zirconium orthogermanate (P-4m2) by HSE06@PBE → theoretical smallest direct gap 2.536 eV
cubic SrTiO3 (Pm-3m) by GGA-PBEsol → minimum optical phonon frequency ω_min at the Γ point (imaginary modes negative) -79.02 cm⁻¹
NiFe (R-3m), (0001) plane strained biaxially by +1.5%, remaining dimensions unchanged by SevenNet-0 (machine-learned potential) → strain-induced change in total energy 6.389 meV per atom, avg. in-plane stress (+ = tension) 5.783 GPa
Hf2Nb2CN3 (Pm), (001) biaxial strain, ε = +1.5% by GGA-PBEsol → volume 11.3 Å³/atom